DFT results

| Compound | Space group | Functional | Remark | Result |
|---|---|---|---|---|
| InGeSb2 | No. 166 | r2SCAN meta-GGA | - | lowest optical phonon at the zone centre (negative if imaginary) 82.89 cm⁻¹ |
| Ga2Al5As5Bi2 | No. 160 | r2SCAN meta-GGA | metallic, and in good metals electrons carry most of the heat; the lattice part leaves out scattering by electrons, so may be too high | lowest optical phonon at the zone centre (negative if imaginary) 26.14 cm⁻¹; mean lattice thermal conductivity at 300 K 14.81 W/(m K); lattice thermal conductivity across the c axis at 300 K 19.57 W/(m K); mean lattice thermal conductivity at 300 K with a single isotope of each element 14.83 W/(m K) |